Simulation summary

compound & system & method & remark & oxygen-17 quadrupolar coupling C_Q [MHz] \\
\hline
a-InGaZnO4 obtained at a quenching rate of 3 K ps⁻¹ & O atom (bonded to 2 In and 1 Ga; 3.28 Å from the defect) at an O vacancy holding one H (charge -1; as H on metal; the missing O was bonded to 3 In; nearest metals In at 1.9 Å, In at 1.9 Å, In at 2.0 Å, Zn at 2.9 Å and Ga at 3.5 Å) & LAK on r2SCAN geometries & such values missed their lab check; a learned potential made the glass; metals trap two of the electrons, and in HSE06 such forms are almost never as stable as charge +1; includes a lasting rearrangement of the glass & 4.96 \\